Computed values

| compound | case | functional | ground-state Bader charge of O [e] |
|---|---|---|---|
| bare monoclinic HfO2(-111) | surface O atom (bonded to 3 Hf, and to O of the adsorbate; 0.7 Å below the adsorbate-free surface's top heavy atom) beside adsorbed atomic O, coverage 0.76 per nm² | r2SCAN on r2SCAN+rVV10 geometries | -0.78 |